First-principles data

BaFrP in No. 129 by r2SCAN+rVV10 -> net magnetic moment μ 0.00 μB/atom
Al2Cl2Te4Zr in No. 164 by r2SCAN+D4 -> net magnetic moment μ 0.00 μB/atom
OsTcZr2 in No. 225 by r2SCAN meta-GGA -> net magnetic moment μ 0.00 μB/atom
GeRhSc in No. 62 by r2SCAN+rVV10 -> net magnetic moment μ 0.00 μB/atom